crystal, space group, system, functional, remark, result
clean Si0.5Ge0.5(100)-p(2×2) surface with buckled dimers, -, "one impact of a neutral 25 eV Ar atom, incident along the normal, aimed at a point 0.1 Å from the middle of the widest gap between the top atoms, on a line that passes 0.51 Å from Ge 2.9 Å below the top and 1.52 Å from Ge 4.3 Å below the top, slab at 0 K", r²SCAN molecular dynamics, "one trajectory, not a mean", final kinetic energy Ek of the atoms left behind after a 527 fs simulation 4.39 eV; rise in the system's potential energy when the run ends at 527 fs 7.15 eV; energy dissipated by the damping representing the surrounding solid by the end of the 527 fs run 6.90 eV
a-Ga-Zn-O (cation ratio Ga:Zn = 1:5), -, "O atom (bonded to 1 Ga and 2 Zn; 2.78 Å from the defect) at an O vacancy holding two H (charge 0; as two H on metals; the missing O was bonded to 2 Ga and 1 Zn; nearest metals Ga at 1.7 Å, Zn at 1.9 Å, Ga at 2.9 Å, Zn at 3.4 Å and Zn at 3.6 Å)", r2SCAN, such values missed their lab check; a learned potential made the glass; includes a lasting rearrangement of the glass, ¹⁷O quadrupolar coupling constant C_Q 3.93 MHz; quadrupole asymmetry parameter η 0.84
bare Ru(0001), -, "(cyclopentadienyl)tris(dimethylamido)hafnium adsorbed on a full inhibitor layer of butanoic acid (bound by nPrCOOH → C4H7O2* + ½ H2; 6.3 per nm²), 1.57 nm² cell", transition-state theory on optB88-vdW//r²SCAN+rVV10, not checked against measurements; with estimated vibrations, log10 of the first-order rate constant for molecular desorption in s⁻¹ at 150 °C 10.8; log10 of the first-order rate constant for molecular desorption in s⁻¹ at 250 °C 12.4
the gas-phase dissociative ionization e⁻ + CaH → Ca + H⁺ + 2 e⁻, -, -, ωB97M-V//ωB97X-D3(BJ), not checked against measurements, thermochemical threshold at 0 K 15.12 eV
Mo_W defect 5.1 Å beneath the Si-terminated surface of tetragonal WSi2(112), -, -, rev-vdW-DF2, this method missed its lab check on pure metals, substitution energy of Mo for W relative to bulk Mo and bulk W -0.47 eV
Al(CH3)I adsorbed on Al-terminated θ-CuAl2(001), -, -, r²SCAN+rVV10//rev-vdW-DF2, the same calculation in rev-vdW-DF2 missed its lab check, formation energy w.r.t. Al(s) + CH4(g) + HI(g) + H2(g) -1.45 eV
alpha-quartz silica, "P3221, trigonal", "boron–nitrogen defect pair (B_Si–N_O), charge +1, spin 1/2, about C1 symmetry, nucleus: O with 1 B at 1.33 Å and 1 Si at 1.64 Å, 2.44 Å from the atom with the most spin", r²SCAN on HSE06 geometries, in a test radical the isotropic part was over 25% off the all-electron value, "isotropic ¹⁷O hyperfine constant A_iso -4.45 MHz; oxygen-17 anisotropic hyperfine constant b, defined by A∥ = a + 2b -5.19 MHz"
"Si(100)-(2×1), with one Cl on each dimer atom", -, "etch step Cl(g) → Cl (on the site's own Si), with the surface's Ge-Si (the named bond) parted (the first reaction of Cl• near the Si-Ge back bond of (*Ge)(*Si)SiCl2; once the site has reacted with 1 Cl2; Ge in place of one of the site's Si neighbours), 1.18 nm² cell", r²SCAN+rVV10, not checked against measurements; includes the strain of a crowded layer; the path was followed in a higher electronic state; without the halogen atom's spin-orbit coupling, energy of the product relative to the separated reactants -2.66 eV
amorphous In-Ga-Zn oxide (In:Ga:Zn = 1:3:2), -, "O atom (bonded to 1 In, 1 Ga and 1 Zn at 1.82 to 2.07 Å), defect-free, quenched sample 7", HSE06 on r²SCAN geometries, "such values missed their lab check; a learned potential made the glass; the sign means little, as η is near 1", ¹⁷O quadrupolar coupling constant C_Q 4.02 MHz
Ni(PF3)2(a) → Ni(PF3)(a) + PF3(a) at the Si-terminated NiSi2(111) surface, -, -, harmonic transition-state theory on rev-vdW-DF2, this method missed its lab check on barriers, log₁₀ of the forward rate constant kf (s⁻¹) at 200 °C 2.5; log₁₀ of the forward rate constant kf (s⁻¹) at 300 °C 4.3; log₁₀ of the forward rate constant kf (s⁻¹) at 400 °C 5.5; base-10 logarithm of the per-site reverse rate constant in s⁻¹ at 300 °C and unit coverages 2.8
gas-phase reaction Ta(OEt)5 → Ta(OH)(OEt)4 + C2H4, -, -, transition-state theory on CCSD(T)//PBE0-D3(BJ), not checked against measurements, log10 k∞ (s⁻¹) at 200 °C -15.6; log10 k∞ (s⁻¹) at 300 °C -10.5; log10 k∞ (s⁻¹) at 400 °C -6.9
amorphous In-Ga-Zn oxide (In:Ga:Zn = 1:1:2), -, "O atom (neighbours Ga at 1.95 Å (which has 4 O), In at 2.08 Å (6 O), In at 2.12 Å (5 O), Zn at 2.43 Å (4 O); 2.47 Å from the defect) at interstitial H (charge -1; as H on metal; nearest metals Zn at 1.7 Å, Ga at 1.7 Å, Zn at 2.9 Å, Zn at 3.0 Å and In at 3.3 Å)", HSE06 on r²SCAN geometries, such values missed their lab check; a learned potential made the glass; usually not the lowest form at this charge; includes a lasting rearrangement of the glass, ¹⁷O quadrupolar coupling constant C_Q 3.47 MHz; quadrupole asymmetry parameter η 0.51
gas-phase dissociation Hdmamp⁺ → (CH3)2NCHC(CH3)2OH⁺ + H, -, parent molecule: 1-dimethylamino-2-methyl-2-propanol, ωB97M-V//ωB97X-D3(BJ), not checked against measurements, dissociation energy at 0 K 1.61 eV
"cleavage of chlorine from surface-bound SiCl2, with SiCl and Cl both staying adsorbed, on CoSi2(111) terminated by silicon", -, -, r²SCAN+rVV10//rev-vdW-DF2, the same calculation in rev-vdW-DF2 missed its lab check, "barrier height from the adsorbed reactant to the transition state 0.80 eV; Ea,app (from the gas-phase reactant) -1.95 eV"
shorted metal-ferroelectric-metal structure of Pca2_1 Hf0.5Zr0.5O2(001) with W(110) as top and bottom electrodes, -, "8 cation planes thick, ordered alloy, bcc W strained to fit the film, abrupt single-domain model, polarization counted from cubic fluorite, with 1 O removed for each outermost cation at its top interface, polarized toward the top interface", r²SCAN+rVV10, not checked against measurements, "E⊥ in the film (normal to the film plane, negative if opposing P) -5.1 MV/cm"
wurtzite GaN, P63mc, "F on N's site next to Li on Ga's site, in its lowest form at each charge", r2SCAN, not checked against measurements, "V_rel (q = 0) 3.8 Å^3; rate of change of formation energy with (001) in-plane biaxial tensile strain at charge 0 -81 meV/%; rate of change of the formation energy with uniaxial-stress tensile strain along [100], q = 0, lowest value over orientations -29 meV/%; rate of change of the formation energy with uniaxial-stress tensile strain along [100], q = 0, highest value over orientations -26 meV/%"
gas-phase ion-pair formation e⁻ + InF3(thf) → InF3⁻ + THF⁺ + e⁻, -, thf: tetrahydrofuran, ωB97M-V//ωB97X-D3(BJ), not checked against measurements, thermochemical threshold at 0 K 8.09 eV
reaction Ir(acac)(CO)2(g) + 6 O2(g) → Ir(s) + 7 CO2(g) + 3/2 H2(g) + 2 H2O(g), -, acac: acetylacetonate, rev-vdW-DF2, "this method missed its lab check, putting depositions too far uphill", "E_elec(products) − E_elec(reactants) -24.96 eV; Gibbs reaction energy at 200 °C, all gases at 1 bar each -27.01 eV; Gibbs reaction energy at 300 °C, all gases at 1 bar each -27.40 eV; Gibbs reaction energy at 400 °C, all gases at 1 bar each -27.80 eV"
amorphous-phase InGaZnO4, -, "O atom (neighbours Zn at 1.94 Å (which has 4 O), Zn at 2.04 Å (4 O), In at 2.16 Å (5 O), In at 2.17 Å (6 O); 3.98 Å from the defect) at an O vacancy (charge 0; the missing O was bonded to 1 In, 1 Ga and 1 Zn; nearest metals Zn at 1.6 Å, Ga at 1.9 Å, In at 1.9 Å, Ga at 2.6 Å and Ga at 3.0 Å)", r2SCAN, not checked against measurements; a learned potential made the glass; with the core hole its sign may differ, initial-state oxygen 1s core-electron binding energy minus its mean value in the film without defects -0.64 eV; initial-state oxygen 1s core-electron binding energy minus that of the same atom without the defect -0.26 eV
SiGe (space group F-43m) doped with 7.3×10²⁰ cm⁻³ Pb occupying 3.12% of the Si sublattice, -, "ordered alloy, periodically repeated neutral dopants, lattice constants fixed at the undoped r2SCAN values, no SOC", r2SCAN, not checked against measurements, L-valley offset from the conduction band edge in the undoped material 0.421 eV; doping shift ΔEL − ΔEc of the CB valley at L relative to the band edge 0.006 eV
α-AlF3(01-12) at its fivefold site, -, "reaction Al* + 3 F* + 3 Hacac(g) → Al vacancy + Al(acac)3(g) + 3 HF(g) at a top Al atom (originally bonded to 5 F), 1.92 nm² cell", RPBE//r²SCAN+rVV10, r2SCAN+rVV10 missed its lab check on which materials etch, ΔE_overall per atom removed 3.03 eV
interstitial O in a stack of amorphous ZrO2 between TiN(001) electrodes with 5.2 more O per nm², -, "1.7 Å from the electrode's outer plane at interface 2, 8.6×10¹³ per cm²", LAK, one site in one model; includes a wider rearrangement of the stack; not checked against measurements, "E_form (EF = electrode Fermi level, μ referenced to molecular O2) -1.75 eV"
NH3 attack on a Si(OSiH3)(OH)2-OSiH3 cluster representing SiO2 with Si–O bond rupture in aqueous medium, -, "associative attack at 1 molar etchant, with 3 more water molecules included explicitly", LC-ωPBE-D3(BJ)/SMD//B3LYP-D4, this method missed its lab check; the change with temperature is unreliable, log10(k_Eyring/s⁻¹) per bond at 80 °C with 1 mol/L etchant -6.6
polar o-ZrO2 with 9.38% of the cations replaced by Ti, -, "at zero stress, single quasirandom Zr29Ti3O64 supercell without domain walls, tensor axes: 1 long axis, 3 along P (P = 0 in fluorite)", r²SCAN+rVV10, not checked against measurements, "d33 piezoelectric coefficient -4.5 pm/V; d31 piezoelectric coefficient -11.8 pm/V; d32 piezoelectric coefficient -4.1 pm/V; d15 piezoelectric coefficient -7.8 pm/V; d24 piezoelectric coefficient 7.1 pm/V; d33,f (clamped film, along c) -7.63 pm/V"